crystal, space group, system, method, remark, result
(001)-oriented polar orthorhombic ZrO2 (space group Pca2_1) between short-circuited titanium-terminated TiN(111) electrodes, -, "8 cation planes thick, rock-salt TiN strained to fit the film, abrupt single-domain model, polarization counted from cubic fluorite, with 1/2 H added for each outermost cation at its top interface, polarized away from the top interface", r²SCAN+rVV10, "not checked against measurements; a band edge is near the Fermi level in r2SCAN+rVV10, so carriers may spill into the film", "out-of-plane zero-field polarization of the structure at the film center, relative to cubic fluorite 48.2 μC/cm2; electric displacement D at the film center 46.9 μC/cm2"
wurtzite AlN, P63mc, "Ga on Al's site next to a vacancy of N, charge 0, spin 1/2, about C1 symmetry, nucleus: N with 4 Al at 1.87 to 1.89 Å, 4.44 Å from the atom with the most spin", HSE06, -, spin-up minus spin-down p occupation in the atom's PAW sphere 0.023 electrons
step in which adsorbed CH3CH2OH and adsorbed F react to give adsorbed CH3CH2O and adsorbed HF on Pt(111), -, -, rev-vdW-DF2, not checked against measurements, "surface reaction energy ΔE, each adsorbate in its own cell -0.04 eV"
GaAs(110) (initially clean) + 8.9 HBr(ads) per nm², -, "periodic surface cell, 1.35 nm² in area", r²SCAN+rVV10, "a rebuilt layer, which a real surface needn't reach; this method missed its lab check on level shifts", "energy of the highest occupied electronic state in the slab's upper half, with the vacuum level at zero -5.44 eV; conduction band minimum of the slab's upper half relative to vacuum -3.90 eV"
diamond cubic Si, Fd-3m, "Zn on Si's site next to interstitial Co, charge -1, spin 1, about C3v symmetry, nucleus: Si with 4 Si at 2.34 to 2.39 Å and 1 Co at 2.48 Å, 2.48 Å from the atom with the most spin, mean of 3 alike", DD-PBE0 on HSE06 geometries, -, Voronoi spin population of the atom 0.013 electrons
Cu4La5As4O4Cl2, I4/mmm, cell and coordinates from the r²SCAN meta-GGA, LAK + Boltzmann transport with a constant mean free path, not checked against measurements, "transverse orbital magnetoresistance ratio averaged over three axes for field times mean free path of 100 T nm 6.0 %; transverse orbital magnetoresistance ratio averaged over three axes for field times mean free path of 1000 T nm 180 %; orbital Δρ/ρ (B ∥ I, three-axis average, Bℓ = 100 T nm) 4.8 %; orbital Δρ/ρ (B ∥ I, three-axis average, Bℓ = 1000 T nm) 28 %"
monoclinic HfO2, P21/c, "C on O's site next to Mg on Hf's site, charge 0, spin 1, on the O site with 3 Hf at a mean 2.08 Å, about C1 symmetry, nucleus: O with 4 Hf at 2.10 to 2.28 Å, 2.59 Å from the atom with the most spin", PBEsol on HSE06 geometries, the ground state is unsure, ¹⁷O isotropic hyperfine coupling constant -12.2 MHz; ¹⁷O dipolar hyperfine coupling T (A∥ = a_iso + 2T) -3.22 MHz; C_Q(¹⁷O) -0.91 MHz; Voronoi spin population of the atom 0.050 electrons
bare (110)-oriented NiAl surface, -, "ordered monolayer of the sulfonic acid C8H18O3S (R-SO3H → RSO3* + ½ H2, R = octyl)", optB88-vdW on rev-vdW-DF2 geometries, "not checked against measurements; a small difference, which magnifies errors", "reaction energy ΔE_r per molecule inserted into the monolayer (from 3.46 to 4.33 molecules/nm², negative if downhill) -2.9 eV"
the reaction H2O* + I* → HI* + OH* on Mo(321) precovered with 6.3 I per nm², -, 1.11 nm² cell, harmonic transition-state theory on rev-vdW-DF2, this method missed its lab check on clean surfaces' barriers, log10 of the forward rate constant in site⁻¹ s⁻¹ at 200 °C and unit coverages -2.1; log10 of the forward rate constant in site⁻¹ s⁻¹ at 300 °C and unit coverages 0.4; log10 of the forward rate constant in site⁻¹ s⁻¹ at 400 °C and unit coverages 2.1
CoSi, P213, "self-supporting film (orientation (111), thickness 1.77 nm), 28-atomic-layer slab, asymmetrically terminated, top ending in Co and truncated 0.71 Å above the next Si layer, 300 K, J ∥ [1-21]", PBEsol on rescaled r²SCAN geometries, not checked against measurements; functionals differ widely on its moments, conductance per unit width in the ballistic limit 4.02 G₀/nm; ballistic electrical conductance divided by cross-section area 0.176 ×10¹⁵ S/m²; ballistic conductance per unit area relative to bulk 2.29; σ/σ_bulk in the constant relaxation time approximation with τ = τ_bulk 1.47; relative contribution of the majority spin channel to the total ballistic conductance 37 %
monoclinic ZrO2, P21/c, "Zr-site Ga, charge +2, spin 3/2, about C1 symmetry, nucleus: Zr with 7 O at 2.02 to 2.29 Å, 2.29 Å from the atom with the most spin", HSE06, "a lower, rearranged state exists", quadrupolar coupling constant of ⁹¹Zr -45.3 MHz; η_EFG 0.24; Voronoi spin population of the atom -0.022 electrons; integrated s spin density inside the atomic PAW sphere -0.004 electrons; spin-up minus spin-down p occupation in the atom's PAW sphere -0.001 electrons; d-orbital spin population in the atom's PAW sphere -0.016 electrons
4H-SiC, -, "Pt interstitial, 4H polytype, neutral charge state, defect concentration 1 × 10²⁰ cm⁻³", r²SCAN + T-matrix and Boltzmann transport, this method missed its lab check, 300 K lattice thermal conductivity k_⊥c 95.2 W m-1 K-1; c-axis lattice thermal conductivity κ_L at room temperature 95.6 W m-1 K-1